Calculated properties

Calculations on a (110)-oriented surface of cubic Nb2VMo intermetallic (space group Fm-3m) (8.9 Å film) with BLYP yield a vacuum work function of 3.65 eV.

Calculations on hexagonal calcium gold arsenide CaAuAs (11-20) (space group P-6m2) (6.5 Å film) with HSE12s (remark: doubtful) yield a vacuum work function of 3.85 eV.

Calculations on a (110)-oriented surface of cubic CaLaPdAu intermetallic (space group F-43m) (7.6 Å film) with r2SCAN+SOC yield a vacuum work function of 2.88 eV.

Calculations on a (110)-oriented surface of tetragonal Zr3Ti2Zn intermetallic (space group P4/mmm) (8.6 Å film) with EV93 yield a vacuum work function of 3.48 eV.

With vdW-DF-C09, we obtain for the (001) surface of Hf2Ni3Cu4 (space group C2/m) (12.0 Å film) a vacuum work function of 4.72 eV.

Calculations on the (010) surface of RuCoNi (space group Pmm2) (12.5 Å film) with DFT (PBEsol) yield a vacuum work function of 4.87 eV.

With HSE06 hybrid DFT, we obtain for a slab model of the (101) surface of Ta5Nb2 intermetallic (about 10 Å thick ({710} on the underlying cubic axes), with V for the outermost Ta) a vacuum work function of 3.60 eV.

With AM05, we obtain for orthorhombic Zr2VCN2 (010) (space group Imm2) (4.5 Å film) a vacuum work function of 2.29 eV.